Ta2CN in Cmc21, B at the N position (B_N), 1 of 8 replaced by DFT-HSE06 => DOS near EF (about ±0.4 eV) 0.477 states/eV per atom
Fe5Co4Ni in P4/m, neutral Ni-on-Co antisite, 30-atom cell, from the pure elements by DFT-r2SCAN (remark: doubtful: it includes the strain energy of another functional's geometry) => formation enthalpy 0.58 eV
Cu3AsS4 in P-43m, C at the S position (C_S), 1 of 16 replaced by DFT-PBEsol => DOS near EF (about ±0.4 eV) 0.428 states/eV per atom
vanadium disilicide in P3212, Zn at the Si position (Zn_Si), 1 of 18 replaced by DFT (LDA) => DOS near EF (about ±0.4 eV) 0.460 states/eV per atom